First-principles data

Q: What does r²SCAN give for Ga3Pd2NiSc3 [P-62m]?
A: The states at the Fermi level per eV per atom of its element (Sc 3d) is 1.15, the states at the Fermi level per eV per atom of its element (Ni 3d) is 0.75, the states at the Fermi level per eV per atom of its element (Pd 4d) is 0.18, the states at the Fermi level per eV per atom of its element (Ga 4s) is 0.023 and the states at the Fermi level per eV per atom of its element (Ga 4p) is 0.83.

Q: What does r²SCAN give for InMgCa6 [I4/mmm]?
A: The reflectance (450 nm) is 46 %, the reflectance (550 nm) is 59 %, the reflectance (633 nm) is 73 % and the reflectance (650 nm) is 74 %.

Task: estimate the r²SCAN result for Al2Cu5Ba [Immm].
Answer: colour CIELAB (L*) 88, colour CIELAB (a*) 2, colour CIELAB (b*) 14 and colour CIELAB (C*) 15

Task: estimate the r²SCAN result for RuLuCa2O6 [P21/c].
Answer: Curie Weiss temperature -159 K